DFT results

Task: estimate the r2SCAN result for B on N's site next to Be on B's site in h-BN in P63/mmc (at the measured lattice, charge +3).
Answer: avg. Bader charge (2 B sites, 2.9 Å from defect center) 2.21 e, QTAIM charge of a single B atom 3.1 Å away from the defect centre 2.20 e, avg. Bader charge (2 B sites, 3.5 Å from defect center) 2.20 e and avg. Bader charge (2 N sites, 3.5 Å from defect center) -2.22 e

Q: What does r²SCAN on r²SCAN+rVV10 geometries give for a B atom (in B2H5; bonded to 4 H and B) of the adsorbed product of the step B2H6 → H* + B2H5* (B2H6 dissociates at its B-H bond) on bare (111)-oriented copper surface (coverage 1.14 per nm²) (remark: the product may have lower forms)?
A: The Bader charge on B in the ground state is 1.78 e, the Bader charge of B with the core hole (hole charge included) is -0.27 e and the Bader electrons gained by the adsorbate upon core-hole creation (overestimates the charge transfer) is 0.82.

Task: estimate the r2SCAN result for B on Ta's site in amorphous Ta39Al14N47 (mean over sites) (remark: a learned potential made the glass).
Answer: net atomic charge of B from Bader analysis 1.17 e, Bader volume of B 6.0 Å^3, B magnetic moment 0 μB and nearest-neighbour distance from B 1.49 Å

Task: estimate the r2SCAN result for one B atom captured by the N monovacancy in CNTi2 in I41/amd, #141 (B next to 6 Ti, one C atom moved from its own site to a site of N).
Answer: q_Bader(B) -1.61 e and B Bader volume 12.5 Å^3